Task: estimate the r2SCAN+rVV10 shifted to the HSE06 gap result for Tl2PbNpS4 [P2/m].
Answer: n at 589 nm along the indicatrix axis 33° from the crystallographic c axis 3.07, index of refraction along b at a wavelength of 589 nm 3.16 and refractive index for 589 nm light polarised at an angle of 15° to the a-axis 3.21

Task: estimate the r2SCAN shifted to the HSE06 gap result for RbNp2F7 [Cmmm].
Answer: refractive index n along [100] at λ = 589 nm 1.56, index of refraction along b at a wavelength of 589 nm 1.54 and n_c(589 nm) 1.56

Q: What does r2SCAN shifted to the HSE06 gap give for CePrO2Te [I4mm]?
A: The refractive index perpendicular to the c axis at 589 nm is 2.43 and the n_c(589 nm) is 2.32.

Task: estimate the r2SCAN+rVV10 shifted to the HSE06 gap result for C5H3ClCuN2O2 [Pc].
Answer: refractive index for 589 nm light polarised at an angle of 48° to the a-axis 1.79, index of refraction along b at a wavelength of 589 nm 1.82 and n at 589 nm along the indicatrix axis 30° from the crystallographic c axis 1.95

Q: What does r2SCAN+U shifted to the HSE06 gap give for NiGaAlO4 [Imma]?
A: The refractive index n along [100] at λ = 589 nm is 1.90, the index of refraction along b at a wavelength of 589 nm is 1.89 and the n_c(589 nm) is 1.89.

Task: estimate the r2SCAN+rVV10 shifted to the HSE06 gap result for C8H13N3O5 [P21].
Answer: n at 589 nm along the indicatrix axis 34° from the crystallographic c axis 1.60, index of refraction along b at a wavelength of 589 nm 1.61 and refractive index for 589 nm light polarised at an angle of 17° to the a-axis 1.67

Q: What does r2SCAN shifted to the HSE06 gap give for Ba2CaZn3F12 [R-3m]?
A: The refractive index perpendicular to the c axis at 589 nm is 1.51 and the n_c(589 nm) is 1.52.

Q: What does r2SCAN shifted to the HSE06 gap with spin–orbit coupling give for Cs3Pb2Br3Cl4 [Immm]?
A: The refractive index n along [100] at λ = 589 nm is 2.05, the index of refraction along b at a wavelength of 589 nm is 2.31 and the n_c(589 nm) is 2.03.